Simulation summary

When trigonal AlCuRh (space group P3m1) (under 9 GPa pressure) is calculated with AM05, the near-Fermi-level density of states (DOS, window half-width ≈ 0.2 eV) is 0.440 states/eV per atom and the average vF is 5.642 10⁵ m/s.
We ran PBE on trigonal Cr₂Si (space group P-3m1) (-1.6% (11-20) biaxial strain) (remark: doubtful) and found that its near-Fermi-level density of states (DOS, window half-width ≈ 0.2 eV) is 0.816 states/eV per atom, its spin polarisation near the Fermi level is -24.97 %, its maximum spin magnetic moment on a single atom is 1.406 μB, its ΔE vs. the undeformed cell is 6.594 meV per atom and its mean in-plane stress σ∥ (positive = tensile) is -5.388 GPa.
When trigonal Ni₂Ir₂SiGe (space group P3m1) is calculated with PBE, the near-Fermi-level density of states (DOS, window half-width ≈ 0.2 eV) is 0.640 states/eV per atom.
We ran LDA on trigonal Nb₂Se₃Te (space group P3m1) (under 4 GPa pressure) and found that its near-Fermi-level density of states (DOS, window half-width ≈ 0.2 eV) is 0.983 states/eV per atom.
When Ni3Fe (space group R-3m) is calculated with r²SCAN, the near-Fermi-level density of states (DOS, window half-width ≈ 0.2 eV) is 0.915 states/eV per atom, the average vF is 3.496 10⁵ m/s, the spin polarisation near the Fermi level is -70.14 % and the maximum spin magnetic moment on a single atom is 2.801 μB. In experiments on Ni3Fe (Cu3Au type, Pm-3m), the ordered moment is 2.99 μB (for Fe, ordered state).
We ran SCAN on orthorhombic Si₂GeSn (space group Pmma) and found that its near-Fermi-level density of states (DOS, window half-width ≈ 0.2 eV) is 0.093 states/eV per atom.
We ran rSCAN on rhombohedral InHg (space group R-3m) (-2.25% (0001) biaxial strain) and found that its near-Fermi-level density of states (DOS, window half-width ≈ 0.2 eV) is 0.432 states/eV per atom and its average vF is 12.55 10⁵ m/s.
We ran RPBE on hexagonal VWS₂Se₂ (space group P-6m2) and found that its near-Fermi-level density of states (DOS, window half-width ≈ 0.2 eV) is 0.225 states/eV per atom, its spin polarisation near the Fermi level is -8.94 % and its maximum spin magnetic moment on a single atom is 0.758 μB.